CuAu-type NbIr, ε$_{biax}$ = -2.4% in the (100) plane, all other strains zero | r2SCAN meta-GGA | density of states within about 0.2 eV of the Fermi level 0.727 states/eV per atom | mean Fermi velocity 6.713 10⁵ m/s | energy relative to the unstrained cell 41.87 meV/atom | mean in-plane stress, positive in tension -18.28 GPa
Ba$_3$Al$_2$O$_6$ (I4/mmm, #139) | MACE-MPA-0 (machine-learned potential) | lowest optical phonon at the zone centre (negative if imaginary) 69.69 cm⁻¹
Cu2CdSnS3Se (P1) | DFT (PBEsol) | energy relative to the Cm order with 67% unlike pairs 2.870 meV/atom
elemental chlorine (Cl) (Pbca, #61), under 8 GPa | HSE12s | calculated band gap 3.52 eV
Na$_8$SF$_6$ (R$\bar{3}$, #148), lattice parameters set to Ag$_8$SF$_6$ values | DFT (PBEsol) (remark: doubtful) | hole mass (harmonic mean over directions) 4.787 m_e
trilead tetraoxide (Pb$_3$O$_4$) (Pbam, #55), -1% (001) biaxial strain | DFT (PBEsol) | hole mass (harmonic mean over directions) 0.398 m_e | energy relative to the unstrained cell 0.921 meV/atom | mean in-plane stress, positive in tension -0.908 GPa
NaMg$_2$AlSeS$_3$ (Cm, #8), ε$_{biax}$ = +2% in the (010) plane, all other strains zero | DFT (PBEsol) (remark: doubtful) | hole mass (harmonic mean over directions) 1.758 m_e
Pt4MgGa5 (Cm), -1% uniaxial strain along [001] | r2SCAN meta-GGA | longest distance from Pt to its first shell of neighbours 3.067 Å | mean transverse strain 0.368 %